amorphous InGaZnO4, Ga atom (bonded to 4 O; 3.09 Å from the defect) at interstitial H (charge -1; as H on metal; nearest metals Zn at 1.7 Å, Ga at 1.7 Å, Ga at 3.1 Å, In at 3.4 Å and In at 3.4 Å)
functional: LAK on r²SCAN geometries
remark: such values missed their lab check; a learned potential made the glass; usually not the lowest form at this charge; includes a lasting rearrangement of the glass
quadrupole coupling C_Q of ⁷¹Ga: -15.6 MHz